{"formula": "InNb6Te8", "sg": "P-3", "xc": "r2SCAN+rVV10", "highest plasma frequency of any direction [eV]": 3.40, "difference between the highest and the lowest plasma frequency [eV]": 2.90}
{"formula": "BaPtS2", "sg": "P4/mbm", "xc": "r2SCAN meta-GGA", "electronic permittivity": 7.94}
{"formula": "Zr2TiMoSb2", "sg": "P-4m2", "xc": "DFT (PBEsol)", "formation energy [eV per atom]": -0.57}
{"formula": "LiNbMoO6", "sg": "P-421m", "xc": "HSE06 hybrid DFT", "calculated band gap [eV]": 3.47}